DFT results

Na6Ag4Mg5Si5O20 in Pc / r2SCAN+rVV10 / magnetization M: 0.0 μB per atom
CsRbAu in R3m / r2SCAN+rVV10 (remark: the magnetic order is undecided) / magnetization M: 0.1 μB per atom
TiRe in Pm-3m / r2SCAN / magnetization M: 0.0 μB per atom
Li3Cd2Zn2NbS8 in P-4 / r2SCAN / magnetization M: 0.0 μB per atom
Sr4AsTe2Br in I4/mmm / r2SCAN+rVV10 / magnetization M: 0.0 μB per atom
Ba2SrSi4 in P42/mnm / r2SCAN / magnetization M: 0.0 μB per atom
Sr3Zn3Ge4O14 in P1 / MS2 / magnetization M: 0.0 μB per atom
K2Na2TlHg2VS8 in P2 / r2SCAN+rVV10 / magnetization M: 0.0 μB per atom
LaMg4Zn in P-6m2 / revTPSS / magnetization M: 0.0 μB per atom
CsZr8Se9 in P-6m2 / r2SCAN / magnetization M: 0.0 μB per atom
CsBi3O5 in P21/c / r2SCAN / magnetization M: 0.0 μB per atom
Ca6SiO8 in Fm-3m / r2SCAN / magnetization M: 0.0 μB per atom
Pd in P-62m / PBEsol / magnetization M: 0.0 μB per atom
Cu2Au5 in C2/c / r2SCAN / magnetization M: 0.0 μB per atom
Co2HfGe in Cmcm / r2SCAN / magnetization M: 0.0 μB per atom
Cs4Na3SrSbTe3 in C2/m / HSE06+D3 / magnetization M: 0.0 μB per atom
Mg3Pt6Ga2Pb in I4/mmm / r2SCAN / magnetization M: 0.0 μB per atom
MgSe in I4/m / r2SCAN+rVV10 / magnetization M: 0.0 μB per atom
ZnBeS2 in P41212 / r2SCAN / magnetization M: 0.0 μB per atom
Mg3ZnO4 in Pm-3m / HSE06 / magnetization M: 0.0 μB per atom
TiSn2O4 in Pbam / r2SCAN+rVV10 / magnetization M: 0.0 μB per atom
NaCuAl2Si in I4/mmm / r2SCAN / magnetization M: 0.0 μB per atom
K3V(O2)4 in I-42m / r2SCAN / magnetization M: 0.0 μB per atom
Ti2TaFe6AlSi2 in Immm / r2SCAN+rVV10 / magnetization M: 0.0 μB per atom
Ba2Al9 in R-3c / r2SCAN / magnetization M: 0.0 μB per atom
TlGdSe2 in R-3m / r2SCAN / magnetization M: 0.0 μB per atom
RbLiO in P63/mmc / HSE06 / magnetization M: 0.0 μB per atom
Sc6Ge5Se18 in P-3m1 / r2SCAN+rVV10 (remark: the magnetic order is undecided) / magnetization M: 0.0 μB per atom
Ac3GeS2 in Pmma / r2SCAN / magnetization M: 0.0 μB per atom
BeSO4 in R32 / r2SCAN+rVV10 / magnetization M: 0.0 μB per atom
Mg38GeO40 in I4/m / HSE06 / magnetization M: 0.0 μB per atom
Ni3Ga2GeSi3 in P3m1 / r2SCAN / magnetization M: 0.0 μB per atom